We ran optB88-vdW//rev-vdW-DF2 on the reaction Rh(EtCp)(chd)* → Rh(EtCp)* + chd* on Rh(100) (chd: 1,3-cyclohexadiene) (remark: the same calculation in rev-vdW-DF2 missed its lab check; the path may rise further; only an estimate, as no saddle converged) and found that its intrinsic activation energy of the surface step, from the adsorbed reactant is 0.15 eV and its transition-state energy referenced to the vapor-phase reactant is -1.71 eV.
We ran LC-ωPBE-D3(BJ)/SMD//B3LYP-D4 on aqueous-phase Si–N bond breaking by H$_3$PO$_4$ in silicon nitride modeled by the Si(NH$_2$)$_2$(OH)-NHSiH$_3$ cluster (1 M etchant, 2 more waters treated explicitly, associative channel) (remark: this method missed its lab check) and found that its relative Gibbs energy of the pre-reactive complex (25 °C, separated reactants as zero) is -28.1 kJ/mol, its ΔG at 25 °C from the separated reactants to the first transition state (Si–O bond formation with hydrogen transfer) is 0.9 kJ/mol, its G$_{rel}$ of the 1st intermediate (adduct, T = 25 °C, referenced to separated reactants) is -71.1 kJ/mol, its ΔG$_{TS2}$ relative to the free reactants (Si-O bond forming, T = 25 °C) is -34.3 kJ/mol, its ΔG of the second intermediate vs. separated reactants (adduct, 25 °C) is -51.2 kJ/mol and its Gibbs energy ΔG of transition state 3 (involving 2 hydrogen transfers) at 25 °C referenced to the reactants at infinite separation is -32.9 kJ/mol.
We ran DFT-LDA on zinc blende AlN with Be on 4.17% of the cation sites and Sn on 4.17% of the cation sites (stress-free, one quasi-random Al44Be2Sn2N48 cell) (remark: not checked against measurements) and found that its a lattice parameter is 4.351 Å.
When the bond-breaking step that turns adsorbed CH$_3$C(N)NC into adsorbed CH$_2$C(N)NC plus hydrogen adatom on Al/Ru-terminated RuAl(110) is calculated with optB88-vdW//rev-vdW-DF2 (remark: the same calculation in rev-vdW-DF2 missed its lab check), the intrinsic activation energy of the surface step, from the adsorbed reactant is 1.06 eV.